Computed values

formula; symmetry; theory; distance to the convex hull [meV atom⁻¹]; cohesive energy [eV per atom]; calculated density [g cm⁻³]
monoclinic C20H15NS; P2_1, monoclinic; r2SCAN+rVV10; 179; 5.30; 1.37